formula, case, method, remark, result
elementary step SiH2* + * → SiH* + H* on C54-TiSi2(111) with Si termination, -, RPBE//rev-vdW-DF2, not checked against measurements, reaction energy (each species adsorbed separately) 0.04 eV
initially clean Ag(100) after adsorption of 9.0 Br atoms per nm², lateral cell area of 1.33 nm², r2SCAN+rVV10, "a rebuilt layer, which a real surface needn't reach; from a provisional projection", "mean Br-Ag ICOHP (added Br bonded to 4 Ag, with at least one of those over 0.6 Å above it) -0.73 eV; mean Br-Ag bond order ICOBI (added Br bonded to 4 Ag, with at least one of those over 0.6 Å above it) 0.12"
gas-phase reaction SbH2(iPr) → SbH2 + iPr, -, a collision-limit estimate on ωB97M-V//PBE0-D3(BJ), not checked against measurements, log10 of an upper bound on the high-pressure rate constant in s⁻¹ (200 °C) -4.3; log10 of an upper bound on the high-pressure rate constant in s⁻¹ (300 °C) -0.3; log10 of an upper bound on the high-pressure rate constant in s⁻¹ (400 °C) 2.4
antiparallel bilayer of HfSe2 on ZrSe2 midway between AbC AcB and AbC BaC stacking, "atomic planes listed from the bottom, A/B/C for anions, layers strained to share one in-plane unit cell", HSE06-D3(BJ) on r2SCAN+rVV10 geometries, "not checked against measurements; sensitive to the layer spacing, which this method didn't relax", energy relative to AbC AcB stacking 22.98 meV per unit cell
rutile TiO2 supercell (8 formula units) with 1 Al substituting for Ti and 1 F for O, "lowest-energy configuration found, (101) film epitaxially strained to MoO2, space group P1, ideal rutile axes, single domain at 0 K and constant strain", DFT (LDA), "the same calculation in r2SCAN+rVV10 missed its lab check; functionals disagree on how polar it is; for one orientation of the dopants; the cell is polar, so this may be a frozen ferroelectric's response; undoped rutile TiO2 comes out much too soft", "permittivity between fields of ±1 MV/cm (normal to the film) 122; polarization induced by 1 MV/cm (normal to the film, in the stiffer sense) 8.98 μC/cm²; energy density stored at 1 MV/cm (normal to the film, in the stiffer sense) 4.00 J/cm³"
Ru(0001)-(2×2) with 0.25 ML of O in hcp sites, "B atom (bonded to 3 Cl, and to Ru of the surface) of intact adsorbed BCl3, θ = 0.99 nm⁻²", RPBE ΔSCF on r2SCAN+rVV10 geometries, "not checked against measurements; at best metastable, as a reacted form is lower", "core-level B 1s binding-energy shift (relative to B bonded to 3 Cl in gaseous BCl3, after adding the adsorbate-free surface's work function) -3.74 eV"
scission of surface-bound N2 to 2 surface-bound N atoms on the Al/Co termination of CoAl(110), -, r2SCAN+rVV10//rev-vdW-DF2, the same calculation in rev-vdW-DF2 missed its lab check; the slab's lower magnetic state isn't used, activation barrier from the adsorbed reactant 2.26 eV; energy of the transition state relative to the gas-phase reactant 1.19 eV
gas-phase reaction SiMe3(dmae) → SiMe3 + dmae, dmae: 2-dimethylaminoethoxo, a collision-limit estimate on r2SCAN-D4//PBE0-D3(BJ), not checked against measurements, log10 of an upper bound on the high-pressure rate constant in s⁻¹ (200 °C) -27.6; log10 of an upper bound on the high-pressure rate constant in s⁻¹ (300 °C) -19.2; log10 of an upper bound on the high-pressure rate constant in s⁻¹ (400 °C) -13.3